r2SCAN gives CeMgCu2 in P63/mmc a volume of 19.7 Å3/atom.

r2SCAN predicts that Ca4V2O9 in P-3c1 has a volume of 12.4 Å3/atom.

r2SCAN predicts that BaPtGa in P213 has a volume of 27.0 Å3/atom.

r2SCAN+rVV10 predicts that Mo2C in P-31m has a volume of 12.4 Å3/atom.

r2SCAN+rVV10 gives AgMg2AlSe4 in I-42m a volume of 25.2 Å3/atom.

r2SCAN predicts that LiTiGa6 in P4/mmm has a volume of 15.4 Å3/atom.

r2SCAN+rVV10 gives Rb12Au6O in R-3 a volume of 43.2 Å3/atom.

HSE06 predicts that Pb7TiO16 in Immm has a volume of 13.4 Å3/atom.

r2SCAN gives Ra3Cr2S6 in R-3c a volume of 25.2 Å3/atom.

r2SCAN predicts that Pr2AgSi3 in P6/mmm has a volume of 21.9 Å3/atom.

r2SCAN gives SrSb3O7 in Pnma a volume of 16.0 Å3/atom.

r2SCAN predicts that HfZrMo4 in F-43m has a volume of 18.1 Å3/atom.

r2SCAN gives LuZr2N3 in Immm a volume of 12.4 Å3/atom.

r2SCAN predicts that NbMo7 in Fm-3m has a volume of 16.1 Å3/atom.

r2SCAN predicts that HfNb2C in Cmmm has a volume of 16.1 Å3/atom.

r2SCAN gives W2Si in P-31m a volume of 17.7 Å3/atom.